Simulation summary

| compound | symmetry | method | result |
|---|---|---|---|
| CrCu₂S₄ | I-42m, no. 121 | r2SCAN+rVV10 shifted to the HSE06 gap | static index of refraction (electronic only) 3.08; high-frequency dielectric constant ε_∞ 9.49; RI at 589 nm 3.62; long-wavelength refractive-index anisotropy 0.341; birefringence value (Δn) at λ = 589 nm 0.438; direct absorption edge (α = 1 μm⁻¹) 1.54 eV |
| Rh₄YZn₈ | I4/mmm, no. 139 | DFT (r2SCAN) | occupation n_4d per Y atom 2.4; yttrium 4d band centre (filled states only, Fermi level at zero) -2.80 eV; occupation n_4d per Rh atom 8.7; rhodium 4d band centre (filled states only, Fermi level at zero) -2.46 eV; occupation n_3d per Zn atom 10; zinc 3d band centre (filled states only, Fermi level at zero) -7.41 eV |
| O₄VZn₂ | C2/m, no. 12 | r2SCAN+U | opposite-spin valence band edge below the VBM 0.79 eV; opposite-spin CBM relative to the overall CBM 0.80 eV |
| ordered Rb₀.₅Na₀.₅AsO₃ | C2/c, no. 15 | hybrid DFT (HSE06) | calculated minimum direct band gap 5.01 eV; calculated band gap with SOC 4.98 eV |
| ordered Ta₂.₅Nb₂.₅W | C2/m, no. 12 | DFT (r2SCAN) | E_f 0.0 eV atom⁻¹ |
| Br₆CsMn₂ | C2/m, no. 12 | r2SCAN+U+rVV10 | μ_0M 0.33 T |
| Ca₃Mo₂O₁₂Si₃ | Ia-3d, no. 230 | r2SCAN+U | energy offset ΔE to the next same-spin valence band 0.00 eV |
| K₅O₆Te | C2/m, no. 12 | hybrid DFT (HSE06) | calculated band gap 0.7 eV |
| Mg4InSn5 | P4/mmm | DFT (r2SCAN) | Drude plasma energy ħΩ_p 7.77 eV; root mean square (RMS) electron velocity on the Fermi surface 11.5 ×10⁵ m/s; product of resistivity and mean free path 9.98 ×10⁻¹⁶ Ω m²; minimum plasma energy ħω_p 5.56 eV; maximum plasma frequency 8.67 eV; resistivity × MFP along the best axis 8.48 ×10⁻¹⁶ Ω m² |
| Sr5Pt3 | P4/ncc | DFT (r2SCAN) | occupation n_5d per Pt atom 9.6; platinum 5d band centre (filled states only, Fermi level at zero) -2.60 eV |
| Ag₂CdCl₆Cu | P1, no. 1 | DFT (r2SCAN) | E_f -0.9 eV atom⁻¹ |
| CeCl₆CsLi | P-31c, no. 163 | r2SCAN+rVV10 | barycentre of the filled part of the Cl 3p band referenced to the valence band edge E_v -0.88 eV |
| CuIn3 | P21/m | DFT (r2SCAN) | DOS at E_F 0.39 per eV per atom |
| C3H3Br2Cu2N3 | P63mc | r2SCAN+rVV10 shifted to the HSE06 gap | static index of refraction (electronic only) 2.10; high-frequency dielectric constant ε_∞ 4.42; RI at 589 nm 2.45; long-wavelength refractive-index anisotropy 0.072; birefringence value (Δn) at λ = 589 nm 0.129; direct absorption edge (α = 1 μm⁻¹) 2.01 eV |
| Ba₈PtRh₂ | C2/m, no. 12 | r2SCAN+rVV10 | stiffness coefficient c46 -0.2 GPa |
| GaPd₂Ta | P4/mmm, no. 123 | DFT (r2SCAN) | width of the hyperbolic frequency range 0.00 eV; average interband ε₂ between 800 and 2500 nm 28 |
| CaF₁₀Zr₂ | C2/c, no. 15 | r2SCAN shifted to the HSE06 gap | RI (589 nm, ⊥ bc plane) 1.50; refractive index n_c at 589 nm 1.51; refractive index n_b at 589 nm 1.52 |
| Be₃O₄Ra | P-62c, no. 190 | r2SCAN shifted to the HSE06 gap | static index of refraction (electronic only) 1.78; high-frequency dielectric constant ε_∞ 3.15; RI at 589 nm 1.79; long-wavelength refractive-index anisotropy 0.011; birefringence value (Δn) at λ = 589 nm 0.010; Abbe no. 61 |
| Cs₅CuO₂Po | P4/mmm, no. 123 | r2SCAN+rVV10 | hole effective mass m_h* in the (001) plane 2.0 m₀; hole mass parallel to the c-axis 41 m₀ |
| HgPuCl6 | C2/m | r2SCAN+rVV10 | E_f -1.6 eV atom⁻¹ |
| CaCl₆TlV | P312, no. 149 | r2SCAN+U+rVV10 | V–Cl nearest-neighbor distance 2.40 angstrom; Ca–Cl nearest-neighbor distance 2.72 angstrom; Tl–Cl nearest-neighbor distance 3.14 angstrom |
| BiCaMg₂N | P4/mmm, no. 123 | hybrid DFT (HSE06) | calculated minimum direct band gap 0.12 eV; calculated band gap with SOC 0.00 eV |
| Cl₄Cs₂NpO₂ | C2/m, no. 12 | r2SCAN+U | Np–O nearest-neighbor distance 1.76 angstrom; Np–Cl nearest-neighbor distance 2.67 angstrom; Cs–O nearest-neighbor distance 3.37 angstrom |
| B₂Co₃O₆ | P2₁2₁2, no. 18 | r2SCAN+U | electron effective mass for density of states calculations 21 m₀; effective density of states at the conduction band edge at room temperature 2.4e+21 per cm³; energy separation to the next conduction band of the same spin 0.00 eV; effective mass (holes) 21 m₀; density of states effective mass of holes 20 m₀; effective DOS N_v (T = 300 K) 2.2e+21 per cm³ |